Formula; Case; Theory; Remark; off-centre displacement of the metal atoms along the armchair axis at s = 0.18 Å [angstrom]; off-centre displacement of the metal atoms along the armchair axis at s = 0.38 Å [angstrom]; off-centre displacement of the metal atoms along the armchair axis at s = 0.67 Å [angstrom]; off-centre displacement of the metal atoms along the armchair axis at s = 0.82 Å [angstrom]; off-centre displacement of the metal atoms along the armchair axis at s = 1.05 Å [angstrom]; off-centre displacement of the metal atoms along the armchair axis at s = 1.27 Å [angstrom]
monolayer of SnS-type SnGeS2 whose upper sublayer holds Ge and S and whose lower sublayer holds Sn and S; uniform polarization reversal at fixed lattice, s is the path length over all atoms; r2SCAN+rVV10; not checked against measurements; 0.49; 0.35; 0.15; 0.08; 0.00; -0.14